Calculated properties

| crystal | case | theory | shortest nonbonded distance from adsorbate H to surface Mg [Å] | largest change in Si-H bond length on adsorption [Å] |
|---|---|---|---|---|
| SiH₄ on clean MgO(100) | molecular adsorbate, areal density 0.71 nm⁻² | r²SCAN+rVV10 | 2.42 | 0.006 |